We ran PET-MAD-S 1.6 (machine-learned potential) on anatase (O<sub>2</sub>Ti) (strained +4.5% in shear between [110] and [001]) and found that its E<sub>strained</sub> − E<sub>unstrained</sub> is 2.808 meV/atom and its stress in shear is 1.901 GPa.
When hexagonal SSeW (P-6m2, No. 187) (under biaxial strain of +1.5% in the (0001) plane) is calculated with GFN1-xTB (tight binding), the E<sub>strained</sub> − E<sub>unstrained</sub> is 5.356 meV/atom and the average in-plane stress (tensile positive) is 3.115 GPa.
We ran PET-OMat-S+D3(BJ) (machine-learned potential) on CrI2 (P21) (+1.5% biaxial strain in the (010) plane) and found that its E<sub>strained</sub> − E<sub>unstrained</sub> is 2.484 meV/atom and its average in-plane stress (tensile positive) is 0.827 GPa.
We ran MACE-MPA-0 (machine-learned potential) on rhombohedral GaP (R-3m, No. 166) (under biaxial strain of -0.75% in the (0001) plane) and found that its E<sub>strained</sub> − E<sub>unstrained</sub> is 1.411 meV/atom and its average in-plane stress (tensile positive) is -1.490 GPa.
We ran MACE-MPA-0 (machine-learned potential) on rhombohedral Al<sub>2</sub>LaO<sub>6</sub>Y (R32, No. 155) (under biaxial strain of -2.4% in the (0001) plane) and found that its E<sub>strained</sub> − E<sub>unstrained</sub> is 18.00 meV/atom and its average in-plane stress (tensile positive) is -11.45 GPa.
We ran DFT-PBEsol on tetragonal AsTa (I4<sub>1</sub>md, No. 109) (under biaxial strain of -3% in the (110) plane) and found that its E<sub>strained</sub> − E<sub>unstrained</sub> is 46.30 meV/atom and its average in-plane stress (tensile positive) is -15.49 GPa.
We ran revTPSS on orthorhombic Co<sub>2</sub>MoTa (Cmmm, No. 65) (strained +2.4% in shear between [001] and [100]) and found that its E<sub>strained</sub> − E<sub>unstrained</sub> is 0.703 meV/atom and its stress in shear is 0.687 GPa.
We ran DFT-PBE on monoclinic Ca<sub>4</sub>O<sub>8</sub>PbSn (P2/m, No. 10) (under biaxial strain of -3% in the (100) plane) and found that its E<sub>strained</sub> − E<sub>unstrained</sub> is 19.47 meV/atom and its average in-plane stress (tensile positive) is -7.529 GPa.
We ran PET-OMAD-S+D3(BJ) (machine-learned potential) on monoclinic InSe (+2.25% strain along the [010] axis, no transverse cell relaxation) and found that its E<sub>strained</sub> − E<sub>unstrained</sub> is 3.134 meV/atom and its uniaxial normal stress (compression negative) is 1.801 GPa.
We ran PET-MAD-S 1.6 (machine-learned potential) on tetragonal O<sub>8</sub>Sc<sub>2</sub>TaV (I-4, No. 82) ((001)-plane biaxial strain: +3%, cell clamped out of plane) and found that its E<sub>strained</sub> − E<sub>unstrained</sub> is 24.54 meV/atom and its average in-plane stress (tensile positive) is 11.16 GPa.
When monoclinic HfS<sub>2</sub>Se<sub>2</sub>Sn (P2/m, No. 10) (under biaxial strain of +1% in the (100) plane) is calculated with DFT (LDA) (remark: doubtful: it includes the strain energy of another functional's geometry), the E<sub>strained</sub> − E<sub>unstrained</sub> is 5.634 meV/atom.
We ran vdW-DF-cx on tetragonal O<sub>2</sub>PbZn (P4mm, No. 99) (uniaxial strain ∥ [110]: +0.8%) (remark: doubtful: it relaxed to a cell whose proportions differ from the given one's by over 8%) and found that its E<sub>strained</sub> − E<sub>unstrained</sub> is 0.589 meV/atom and its uniaxial normal stress (compression negative) is 1.626 GPa.
When monoclinic GeO<sub>4</sub>Si (C2, No. 5) (uniaxial strain ∥ [100]: +1.2%) is calculated with SevenNet-l3i5 (machine-learned potential), the E<sub>strained</sub> − E<sub>unstrained</sub> is 0.413 meV/atom and the uniaxial normal stress (compression negative) is 0.701 GPa.
We ran PET-OMat-S (machine-learned potential) on rhombohedral CrO<sub>3</sub>V (R3c, No. 161) (under biaxial strain of +1% in the (0001) plane) and found that its E<sub>strained</sub> − E<sub>unstrained</sub> is 2.171 meV/atom and its average in-plane stress (tensile positive) is 3.298 GPa.
We ran DFT-PBE on B20 CoSi (under biaxial strain of +3% in the (001) plane) and found that its E<sub>strained</sub> − E<sub>unstrained</sub> is 21.90 meV/atom and its average in-plane stress (tensile positive) is 10.29 GPa.
We ran PET-MAD-S 1.6 (machine-learned potential) on trigonal AlBaHSi (P3m1, No. 156) ((0001)-plane biaxial strain: +1%, cell clamped out of plane) and found that its E<sub>strained</sub> − E<sub>unstrained</sub> is 1.887 meV/atom and its average in-plane stress (tensile positive) is 1.413 GPa.
When orthorhombic CoHf<sub>3</sub>NiSi<sub>3</sub> (Amm2, No. 38) ((001)-plane biaxial strain: +1.6%, cell clamped out of plane) is calculated with SevenNet-0 (machine-learned potential), the E<sub>strained</sub> − E<sub>unstrained</sub> is 8.636 meV/atom and the average in-plane stress (tensile positive) is 5.441 GPa.
When chalcopyrite As<sub>2</sub>GeZn (under biaxial strain of +3% in the (001) plane) is calculated with SevenNet-l3i5 (machine-learned potential), the E<sub>strained</sub> − E<sub>unstrained</sub> is 9.339 meV/atom and the average in-plane stress (tensile positive) is 2.094 GPa.
When trigonal MgO<sub>6</sub>Zn<sub>5</sub> (P3m1, No. 156) (under biaxial strain of -1% in the (0001) plane) is calculated with rigid-ion Morse (force field), the E<sub>strained</sub> − E<sub>unstrained</sub> is 1.354 meV/atom and the average in-plane stress (tensile positive) is -1.893 GPa.
When Zr3TiO8 (I-42m) (-0.75% biaxial strain in the (001) plane) is calculated with MACE-MPA-0 (machine-learned potential), the E<sub>strained</sub> − E<sub>unstrained</sub> is 1.854 meV/atom and the average in-plane stress (tensile positive) is -3.452 GPa.
When tetragonal As<sub>3</sub>GaIn<sub>2</sub> (I-4m2, No. 119) (under biaxial strain of -1.2% in the (001) plane) is calculated with DFT-PBEsol, the E<sub>strained</sub> − E<sub>unstrained</sub> is 2.095 meV/atom and the average in-plane stress (tensile positive) is -1.042 GPa.
When monoclinic Cd<sub>2</sub>SeTe (Cm, No. 8) ((001)-plane biaxial strain: +2%, cell clamped out of plane) is calculated with bond-order (force field), the E<sub>strained</sub> − E<sub>unstrained</sub> is 7.436 meV/atom and the average in-plane stress (tensile positive) is 1.860 GPa.
When rhombohedral CdO<sub>6</sub>Sn<sub>2</sub>Zn (R3, No. 146) (strained +2.25% in shear between [1-100] and [0001]) is calculated with DFT-PBEsol, the E<sub>strained</sub> − E<sub>unstrained</sub> is 0.527 meV/atom and the stress in shear is 0.619 GPa.
We ran MACE-MPA-0 (machine-learned potential) on Li2PdO2 (Immm) (-2.25% uniaxial strain along [010], other dimensions held) and found that its E<sub>strained</sub> − E<sub>unstrained</sub> is 2.482 meV/atom and its uniaxial normal stress (compression negative) is -3.346 GPa.
When rhombohedral As<sub>2</sub>Ga<sub>4</sub>PSb (R3m, No. 160) (under biaxial strain of +3% in the (0001) plane) is calculated with GFN1-xTB (tight binding), the E<sub>strained</sub> − E<sub>unstrained</sub> is 15.40 meV/atom and the average in-plane stress (tensile positive) is 3.155 GPa.
When trigonal S<sub>2</sub>Ti (P-3m1, No. 164) (under biaxial strain of +1.5% in the (0001) plane) is calculated with r²SCAN+rVV10, the E<sub>strained</sub> − E<sub>unstrained</sub> is 4.373 meV/atom and the average in-plane stress (tensile positive) is 2.646 GPa.
We ran Stillinger-Weber (force field) on monoclinic Cd<sub>4</sub>STe<sub>7</sub>Zn<sub>4</sub> (Cm, No. 8) (under biaxial strain of -1% in the (100) plane) and found that its E<sub>strained</sub> − E<sub>unstrained</sub> is 1.597 meV/atom and its average in-plane stress (tensile positive) is -0.851 GPa.
We ran DFT-PBE on cubic Be<sub>4</sub>SSe<sub>3</sub> (P-43m, No. 215) ((111)-plane biaxial strain: -3%, cell clamped out of plane) and found that its E<sub>strained</sub> − E<sub>unstrained</sub> is 20.60 meV/atom and its average in-plane stress (tensile positive) is -6.999 GPa.
We ran GFN1-xTB (tight binding) on tetragonal AlInP<sub>2</sub> (P-4m2, No. 115) (+1% strain along the [110] axis, no transverse cell relaxation) and found that its E<sub>strained</sub> − E<sub>unstrained</sub> is 0.724 meV/atom and its uniaxial normal stress (compression negative) is 0.976 GPa.
When trigonal HfN<sub>3</sub>TiZr (P3m1, No. 156) (uniaxial strain ∥ [0001]: +1%) is calculated with SevenNet-l3i5 (machine-learned potential), the E<sub>strained</sub> − E<sub>unstrained</sub> is 0.974 meV/atom and the uniaxial normal stress (compression negative) is 2.791 GPa.
When orthorhombic FeMnNi<sub>2</sub> (Pmmm, No. 47) (-3.6% strain along the [001] axis, no transverse cell relaxation) is calculated with MEAM (force field) (remark: doubtful: it relaxed to a cell whose proportions differ from the given one's by over 8%), the E<sub>strained</sub> − E<sub>unstrained</sub> is 14.43 meV/atom and the uniaxial normal stress (compression negative) is -11.79 GPa.
We ran DFT-PBEsol on Sc2Ti2O7 (C2/m) (-0.75% uniaxial strain along [100]) and found that its E<sub>strained</sub> − E<sub>unstrained</sub> is 0.437 meV/atom and its uniaxial normal stress (compression negative) is -1.357 GPa.